First-principles data

crystal  case  method  remark  energy relative to the wurtzite phase [meV per formula unit]
layered hexagonal AlN co-doped with 25 cat% Ca and 25 cat% Sn, held flat  zero pressure, one Al24Ca12Sn12N48 SQS  r2SCAN+rVV10  not checked against measurements  204.5
Mg/Si co-doped rocksalt Al0.67Sc0.33N with 4.17% Mg and 4.17% Si on the cation sites  zero pressure, one Al28Sc16Si2Mg2N48 SQS  r²SCAN  the same calculation in r2SCAN+rVV10 missed its lab check  157.2
zinc blende Al0.75Sc0.25N co-doped with 8.33% Ca and 8.33% Hf on the cation sites  zero pressure, one Al28Sc12Hf4Ca4N48 SQS  r2SCAN+rVV10  not checked against measurements  127.8
layered hexagonal Al0.75Sc0.25N co-doped with 2.08 cat% Ca and 2.08 cat% Si, held flat  zero pressure, one Al34Sc12SiCaN48 SQS  GGA-PBEsol  not checked against measurements  85.6
Cd-substituted ZnS in the zinc blende structure, with a Cd cation site fraction of 50%  zero pressure, one Zn24Cd24S48 SQS  LDA  not checked against measurements  -5.3
Sr/Ge co-doped rocksalt AlN with 8.33% Sr and 8.33% Ge on the cation sites  zero pressure, one Al40Sr4Ge4N48 SQS  r²SCAN  the same calculation in r2SCAN+rVV10 missed its lab check  502.3
layered hexagonal (held flat) GaN with Zn on 12.5% of the cation sites and Sn on 12.5% of the cation sites  stress-free, one quasi-random Ga36Zn6Sn6N48 cell  LDA  not checked against measurements  398.9
Mn-substituted ZnO in the zinc blende structure, with a Mn cation site fraction of 16.7%  zero pressure, one Zn40Mn8O48 SQS  r2SCAN+rVV10  not checked against measurements; a structure has almost no gap, so the k-mesh may be too coarse; an electronic state is unsure  16.4
Mg/W co-doped rocksalt GaN with 12.5% Mg and 4.17% W on the cation sites  zero pressure, one Ga40Mg6W2N48 SQS  LDA  the same calculation in r2SCAN+rVV10 missed its lab check  597.7
Ce-doped zinc-blende Zn0.67Mg0.33O (2.08% of cation sites) with 2.08% compensating cation vacancies  zero pressure, one Zn30Mg16CeO48 SQS  GGA-PBEsol  not checked against measurements  27.6
cubic rocksalt (B1) ZnO doped with tin on 2.08% of the cation sites, charge-balanced by vacancies on 2.08% of the cation sites  zero pressure, one Zn46SnO48 SQS  r²SCAN  the same calculation in r2SCAN+rVV10 missed its lab check  161.9
rock salt Zn0.67Mg0.33O with Y on 12.5% of the cation sites and compensating vacancies on 6.25% of the cation sites  stress-free, one quasi-random Zn23Mg16Y6O48 cell  r2SCAN+rVV10  this method missed its lab check  -63.2
zinc blende AlN co-doped with 12.5% Sr and 12.5% Ti on the cation sites  zero pressure, one Al36Sr6Ti6N48 SQS  GGA-PBEsol  not checked against measurements  57.9
Be/Si co-doped rocksalt AlN with 16.7% Be and 16.7% Si on the cation sites  zero pressure, one Al32Be8Si8N48 SQS  HSE06 on r2SCAN+rVV10 geometries  the same calculation in r2SCAN+rVV10 missed its lab check  448.4
Mn-substituted ZnO in the zinc blende structure, with a Mn cation site fraction of 25%  zero pressure, one Zn36Mn12O48 SQS  LDA  not checked against measurements; an electronic state is unsure; a structure has almost no gap, so the k-mesh may be too coarse  8.3
layered hexagonal GaN co-doped with 25 cat% Zn and 8.33 cat% W, held flat  zero pressure, one Ga32Zn12W4N48 SQS  r2SCAN+rVV10  not checked against measurements; a structure has almost no gap, so the k-mesh may be too coarse  339.2
In-doped zinc-blende Zn0.67Mg0.33O (4.17% of cation sites) with 2.08% compensating cation vacancies  zero pressure, one Zn29Mg16In2O48 SQS  HSE06 on r2SCAN+rVV10 geometries  not checked against measurements  43.4
co-substituted layered hexagonal AlN (no buckling allowed) with Hf at a cation fraction of 2.08% and C at an anion fraction of 2.08%  zero pressure, one Al47HfCN47 SQS  LDA  not checked against measurements  171.9
layered hexagonal (held flat) AlN with C on 2.08% of the anion sites and O on 2.08% of the anion sites  stress-free, Al48CN46O cell  HSE06 on r2SCAN+rVV10 geometries  not checked against measurements  208.0
rock salt Al0.75Sc0.25N with Mg on 2.08% of the cation sites and Si on 2.08% of the cation sites  stress-free, one quasi-random Al34Sc12SiMgN48 cell  LDA  the same calculation in r2SCAN+rVV10 missed its lab check  57.6
zinc-blende Al0.75Sc0.25N co-doped with 8.33% Ti on the cation sublattice and 8.33% C on the anion sublattice  zero pressure, one Al32Sc12Ti4C4N44 SQS  HSE06 on r2SCAN+rVV10 geometries  not checked against measurements  123.2
layered hexagonal Zn0.67Mg0.33O (layers constrained to be planar) doped with 4.17% Li on the cation sublattice and charge-compensated by 2.08% vacancies on the O sublattice  zero pressure, one Zn30Mg16Li2O47 SQS  r²SCAN  not checked against measurements  36.1
layered hexagonal Al0.75Sc0.25N co-doped with 8.33 cat% Zn and 8.33 cat% Zr, held flat  zero pressure, one Al28Sc12Zr4Zn4N48 SQS  GGA-PBEsol  not checked against measurements  47.0
layered hexagonal (held flat) AlN with Mg on 12.5% of the cation sites and Zr on 12.5% of the cation sites, with the dopants filling whole columns along c  fully relaxed Al36Mg6Zr6N48 supercell  LDA  not checked against measurements  116.7